DFT results

hexagonal gallium nitride, interstitial fluorine atom (Fᵢ), defect charge +1, C1 point symmetry | r2SCAN meta-GGA | F–N bond length at the defect 1.517 Å | total spin magnetic moment 0 μB
a-InGaZnO (In:Ga:Zn = 2:2:1), O atom (neighbours Ga at 1.78 Å (which has 4 O), Zn at 2.00 Å (5 O), In at 2.08 Å (6 O); 3.02 Å from the defect) at interstitial H (charge -1; as H on metal; nearest metals Ga at 1.6 Å, Ga at 2.4 Å, Zn at 2.5 Å, Zn at 3.0 Å and In at 3.5 Å) | r2SCAN ΔSCF (remark: not checked against measurements; a learned potential made the glass; usually not the lowest form at this charge; includes a lasting rearrangement of the glass; without the cell's charged background, about 0.2 eV higher per unit of positive charge) | O 1s core-level binding energy shift relative to the O average in the defect-free film -0.57 eV
an isolated pair of neutral Sc and In atoms, lowest electronic state found, head-on collision, by centre-of-mass energy | scalar-relativistic CCSD(T) (remark: not checked against measurements) | r_min(E = 1 eV) 2.225 Å | r_min(E = 10 eV) 1.724 Å | r_min(E = 30 eV) 1.430 Å | r_min(E = 100 eV) 1.106 Å | r_min(E = 300 eV) 0.837 Å | r_min(E = 1000 eV) 0.603 Å
surface reaction Rh(CH₂CHCH₂)₂(CH₂CHCH)_ads → Rh(CH₂CHCH₂)₂_ads + CH₂CHCH_ads over Rh(211) | r2SCAN+rVV10//rev-vdW-DF2 (remark: this method puts whole depositions too far uphill; the slab's lower magnetic state isn't used) | ΔE of reaction with adsorbates at infinite separation -0.55 eV
gaseous BMe2(OMe)⁺, doublet, cation of: methoxydimethylborane | ωB97X-D3(BJ) | ZPVE 3.202 eV
the gas-phase dissociative ionization e⁻ + Nb(OEt)3 → Nb(OEt)2⁺ + OEt + 2 e⁻ | PBE0-D3(BJ)//ωB97X-D3(BJ) (remark: not checked against measurements; a structure keeps a stray imaginary mode) | reaction threshold energy from thermochemistry at 0 K 10.31 eV
reaction Ru(cymene)(chd)* + O* → Ru(cymene)* + cyclo[CH(O)CH2CH2CHCHCH]* on Ru(0001), chd: 1,3-cyclohexadiene, cymene: p-cymene | rev-vdW-DF2 (remark: this method missed its lab check; the path may rise further; the barrier may be too low, as DFT didn't follow the whole path; only an estimate, as no saddle converged) | E_act vs. separately adsorbed reactants 2.96 eV
rhombohedral InGaZnO₄ (R3m) with Ta substituting for 25% of the Ga (3.1×10²¹ dopants per cm³), crystalline, separate Ga and Zn layers, periodic dopants (q = 0), undoped r2SCAN cell, w/o SOC | LAK on r2SCAN geometries (remark: the same calculation in HSE06 missed its lab check; dopant states pin the Fermi level, so the carrier count is an estimate) | c-axis optical effective mass of the undoped host at the same electron density in the rigid-band approximation 0.939 m₀ | conductivity effective mass perpendicular to c (pristine host, rigid-band model, same electron density) 0.590 m₀
α-PbO₂-type TiO₂ with 2 Mg and 4 Ta both substituting for Ti per 12 formula units, stress-free P1 structure, lowest-energy arrangement identified | HSE06 on r2SCAN+rVV10 geometries (remark: not checked against measurements; the α-PbO2-type cell's phonons weren't tested) | theoretical Eg 4.48 eV
surface step Ir(CH₃C(O)CC(CH₃)O)(C₂H₄)₂* → Ir(C₂H₄)₂* + CH₃C(O)CC(CH₃)O* on the Ir(211) surface | harmonic transition-state theory on r2SCAN+rVV10//rev-vdW-DF2 (remark: the same calculation in rev-vdW-DF2 missed its lab check on barriers) | base-10 logarithm of the forward reaction rate constant in s⁻¹ at 200 °C 10.5 | base-10 logarithm of the forward reaction rate constant in s⁻¹ at 300 °C 11.0 | base-10 logarithm of the forward reaction rate constant in s⁻¹ at 400 °C 11.4 | lg(k_rev/s⁻¹) at 300 °C, site-normalised, unit coverages 1.5
scission of chemisorbed SiF₃CH₃ into adsorbed CH₃ and adsorbed SiF₃ on CsCl-type RuSi(110) with Ru/Si termination | harmonic transition-state theory on r2SCAN+rVV10//rev-vdW-DF2 (remark: the same calculation in rev-vdW-DF2 missed its lab check on barriers; DFT didn't follow the whole path) | base-10 logarithm of the forward reaction rate constant in s⁻¹ at 200 °C -1.0 | base-10 logarithm of the forward reaction rate constant in s⁻¹ at 300 °C 1.0 | base-10 logarithm of the forward reaction rate constant in s⁻¹ at 400 °C 2.5 | lg(k_rev/s⁻¹) at 300 °C, site-normalised, unit coverages 0.6 | log10 of the fraction of gas-phase collisions with the surface that lead to reaction at 300 °C -11.6
Pca2₁ HfO₂ with 6.25% Al on cation sites, compensated by vacancies on 1.56% of O sites, (001) layer under equibiaxial strain of -3%, one Hf₃₀Al₂O₆₃ special quasi-random cell, domain-wall-free switching through Pbcm with oxygen displaced across the cation layers | r2SCAN meta-GGA (remark: not checked against measurements) | polarization switching barrier 128.9 meV per formula unit | total energy change on polarization reversal with the dopant configuration frozen 16.1 meV per formula unit | Psp (half the switching charge along c) 67.4 μC/cm2
HgTl (Pm3̄m), r²SCAN geometry | r2SCAN meta-GGA | ⟨vF⟩ 12.4 ×10⁵ m/s
MgO (Fm-3m), F on O's site, charge +1 | r2SCAN meta-GGA | onsite force constant Φii of the fluorine atom along any direction 6.1 eV/Å²
V_O near the SiO₂/Si₃N₄ interface, distance to interface 2 = 0.4 Å, in a-Si₃N₄, Si coordination number 2 | r2SCAN meta-GGA (remark: one site in one model; the same calculation in HSE06 missed its lab check) | effective electron correlation energy, U_eff, of the defect in charge state +1 -0.77 eV
rutile TiO₂ with 2 Al_Ti and 1 V_O per 16-f.u. cell, most stable configuration found, (101)-oriented film pseudomorphic on MoO₂, P1 symmetry, axes of the ideal rutile cell | DFT-LDA (remark: the same calculation in r2SCAN+rVV10 missed its lab check; the rutile cell can't hold a distortion that may lower it; for one orientation of the dopants; the cell is polar, so this may be a frozen ferroelectric's response; r2SCAN+rVV10 missed a lab check of how strain shifts anatase's soft mode; undoped rutile TiO2 comes out much too soft) | a-axis soft-mode frequency 64 1/cm | soft phonon frequency for polarization along b 64 1/cm | soft-mode frequency along the c axis 95 1/cm | ratio of the soft-mode dielectric strength to the ionic permittivity along a 0.51 | soft-mode fraction of the ionic dielectric tensor component ε_ion,bb 0.50 | ratio of the soft-mode dielectric strength to the ionic permittivity along c 0.33
gaseous HSCH2CH2SH, name: 1,2-ethanedithiol | ωB97M-V without VV10//ωB97X-D3(BJ) (remark: not checked against measurements) | mean static electronic polarizability ⟨α⟩ 10.3 Å³
the gas-phase dissociative ionization e⁻ + MoH2Cl4 → MoH2Cl3⁺ (rearranged) + Cl + 2 e⁻ | CCSD(T)//ωB97X-D3(BJ) (remark: not checked against measurements; some of this molecule's thresholds have a large triples correction; the neutral has a lower form) | reaction threshold energy from thermochemistry at 0 K 10.41 eV
gas-phase reaction Ti(NHMe)(NMe2)3 → TiH(NMe2)3 + HN=CH2 | PBE0-D3(BJ) (remark: not checked against measurements) | heat of reaction at 298 K (ΔH, negative if exothermic) 209.6 kJ mol⁻¹ | entropy of reaction at 298 K and 1 bar 146 J/(mol K)
a-InGaZnO (In:Ga:Zn = 3:1:2), Zn atom (bonded to 4 O; 3.54 Å from the defect) at an O vacancy holding one H (charge +1; as H on metal; the missing O was bonded to 1 In, 1 Ga and 2 Zn; nearest metals Zn at 2.0 Å, Zn at 2.0 Å, In at 2.5 Å, Ga at 2.9 Å and Ga at 3.2 Å) | HSE06 on r2SCAN geometries (remark: such values missed their lab check; a learned potential made the glass) | ⁶⁷Zn NQCC (C_Q) -15.0 MHz
the gas-phase ligand exchange ScCl3 + Al(N(CH3)2)3 → Sc(N(CH3)2)Cl2 + Al(N(CH3)2)2Cl | PBE0-D3(BJ)//ωB97X-D3(BJ) (remark: not checked against measurements) | heat of reaction ΔH at 298 K -5.8 kJ mol⁻¹
4H-polytype SiC, (0001̄) surface with bilayer steps, remaining dangling bonds terminated by H, reaction SiHCl3(g) → SiHCl2* + Cl* (dissociative adsorption; SiHCl2 goes to the C atom and Cl to the Si atom) at an atom of a step's edge and a top atom bonded to it (bare Si and bare C), slab model with a 2.62 nm² lateral cell | r2SCAN+rVV10 | Bader charge of the reacting C atom at the transition state -2.77 e | Bader charge of the reacting Cl atom at the transition state -0.76 e
Pt_5 cluster on the bare WC(0001) surface with W as the outermost layer, without surface reaction | r2SCAN+rVV10 (remark: this method missed its lab check; a larger cell may hold a lower, longer shape) | energy of the heaped or upright form less the flat-lying form 1.82 eV
wurtzite-structure ZnO with 66.7% of its cation sites occupied by Mg, (0001) film, εxx = εyy = 0%, single SQS cell (Mg₃₂Zn₁₆O₄₈) | r2SCAN+rVV10 | crystallographic density 3.825 g/cm³ | effective polar phonon frequency (⊥ c) 486 1/cm | effective frequency of polar phonons polarized along c 431 1/cm